DFT results

Q: What does hybrid DFT (HSE06) give for Ag2 Dy1 Tb1 Te4 (Cmm2, no. 35) (remark: 4f levels left out)?
A: The calculated band gap is 1.42 eV.

Q: What does hybrid DFT (HSE06) give for Cr1 Mn3 O6 (R-3, no. 148)?
A: The calculated band gap is 2.10 eV.

Q: What does DFT (r2SCAN) give for Y3Pt7Au2 (R-3m)?
A: The calculated band gap is 0.00 eV.

Task: estimate the DFT (r2SCAN) result for Cr1 Pd14 Te1 (P4/mmm, no. 123).
Answer: calculated band gap 0.00 eV

Q: What does hybrid DFT (HSE06) give for Br2 Fr3 I1 (P-3m1, no. 164)?
A: The calculated band gap is 4.56 eV.

Task: estimate the hybrid DFT (HSE06) result for N4 Zn1 Zr6 (Cmcm, no. 63).
Answer: calculated band gap 0.00 eV

Q: What does hybrid DFT (HSE06) give for Bi1 K3 Se3 (P213, no. 198)?
A: The calculated band gap is 2.87 eV.

Q: What does DFT (r2SCAN) give for Cu2 Si1 (I41/amd, no. 141)?
A: The calculated band gap is 0.00 eV.

Q: What does hybrid DFT (HSE06) give for Na2 Pu1 Se6 Sn3 (C2/m, no. 12) (remark: HSE06 closes the semilocal gap, though in our runs on magnetic salts it nearly always widened so narrow a gap, so its electrons may have settled in another state)?
A: The calculated band gap is 0.00 eV.

Task: estimate the hybrid DFT (HSE06) result for Sr2NiGe (R3m).
Answer: calculated band gap 0.00 eV

Task: estimate the hybrid DFT (HSE06) result for Cu1 Lu1 S2 (Pnma, no. 62).
Answer: calculated band gap 2.71 eV

Task: estimate the hybrid DFT (HSE06) result for MnNb2O6 (Pbcn).
Answer: calculated band gap 3.64 eV